An O atom (bonded to Mo, and to Zn of the surface) of intact adsorbed MoO2Cl2 on amorphous InGaZnO4 with 6.9 OH per nm² (coverage 0.86 per nm²) was studied in r²SCAN ΔSCF on r²SCAN+rVV10 geometries (remark: not checked against measurements; one small patch, and a learned potential made the glass; the surface is metastable, as it has a lower form; partly dissociated, with a bond stretched by over 18%; at best metastable, as a reacted form is lower; a bond of the surface opens), where its O 1s core-level shift with respect to Mo-bound O in gaseous MoO2Cl2 equals -2.55 eV, its O 1s initial-state shift vs. Mo-bound O in MoO2Cl2(g) equals -1.06 eV and its O 1s final-state shift (screening part only) vs. Mo-bonded O in MoO2Cl2(g) equals -1.49 eV.
Within PBEsol ΔSCF on r²SCAN+rVV10 geometries, an O atom (in C8H10O2Ru; bonded to C, and to Mo of the surface) of reacted tricarbonyl(2,3-dimethylbutadiene)ruthenium (split into C8H10O2Ru (on Mo) and CO (on Mo)) on bare (110)-oriented molybdenum surface (coverage 0.89 per nm²) (remark: not checked against measurements; other products may be lower) is found to have an O 1s binding energy plus the adsorbate-free surface's work function, minus the 1s binding energy of O bonded to C in gas-phase Ru(dmbd)(CO)3 of -3.53 eV.
Within DFT-HSE06, hydrogen interstitial defect in amorphous In-Ga-Zn oxide of metal composition In:Ga:Zn = 3:1:2 (168-atom sample no. 2, Fermi level at the conduction band minimum, against ½H2) (remark: a learned potential made the glass; not checked against measurements) is found to have an E_form (q = +1, most stable site) of -1.49 eV and a formation energy at the most stable site in charge state -1 (hydride only at charge -1) of 0.60 eV.
Within HSE06 on r²SCAN+rVV10 geometries, Si-doped monoclinic HfO2 (P21/c) with 9.38% of cation sites substituted (stress-free, one quasi-random Hf29Si3O64 cell) (remark: not checked against measurements; the monoclinic phase is strongly distorted) is found to have a calculated Eg (counting any defect levels) of 6.03 eV.